## AuWTa$_{2}$ (P4$_{2}$/mmc, tetragonal), (211) surface plane
r2SCAN results
E$_{ad}$ (intact H$_{2}$O, r2SCAN): -1.25 eV

## SnCdAg$_{2}$Se$_{2}$S$_{2}$ (P2$_{1}$, monoclinic), (001) surface plane
r2SCAN+rVV10 results
surface energy: 0.49 J m⁻²

## Y4BiS2 (Cmcm), neutral S vacancy, S-rich
r2SCAN+rVV10 results
E$_{form}$: 5.04 eV

## FeNbSb (F$\bar{4}$3m, cubic), (100) surface plane, no spin
r2SCAN results
surface energy: 2.41 J m⁻²

## TlZr$_{3}$C$_{2}$S$_{2}$ (R$\bar{3}$m, rhombohedral)
r2SCAN results
ΔH$_{f}$: -1.20 eV atom⁻¹

## Cu$_{2}$Ge$_{2}$WSe$_{4}$S$_{4}$ (P$\bar{4}$2m, tetragonal)
HSE06 results
theoretical E$_{g}$: 1.47 eV

## NaB$_{3}$N (P$\bar{3}$m1, trigonal)
r2SCAN results
mass density: 2.49 g/cc
energy above the convex hull of competing phases: 268 meV atom⁻¹
atomisation energy per atom: 5.22 eV atom⁻¹

## TaTi$_{2}$NaN$_{4}$ (P6$_{3}$/mmc, hexagonal)
r2SCAN results
atomic volume: 10.5 Å^3/atom